Task: estimate the r2SCAN on r2SCAN+rVV10 geometries result for a surface Ru atom (bonded to 9 Ru, and to Cl of the adsorbate; 1.2 Å below the adsorbate-free surface's top heavy atom; one of 3 alike) beside reacted SiHCl3 (split into Cl2Si (on O and Ru), H (on Ru) and Cl (on Ru)) on (2×2)-O/Ru(0001) (0.25 ML, hcp hollow) (adsorbate coverage of 0.99 per nm²) (remark: other products may be lower).
Answer: Bader charge of Ru (ground state) 0.12 e, Bader charge of Ru (with the core hole, counting its charge) -0.18 e and range of the initial-state Ru 3d5/2 shifts over the like atoms (highest less lowest) 0.16 eV

Task: estimate the r2SCAN on r2SCAN+rVV10 geometries result for a surface Ru atom (bonded to 6 Al and 4 Ru, and to Si of the adsorbate; 0.1 Å above the adsorbate-free surface's top heavy atom) beside reacted SiH2 (split into SiH (on Ru) and H (on Ru)) on bare RuAl(110) (coverage 1.00 per nm²) (remark: other products may be lower).
Answer: Bader charge of Ru (ground state) -1.99 e and Bader charge of Ru (with the core hole, counting its charge) -1.82 e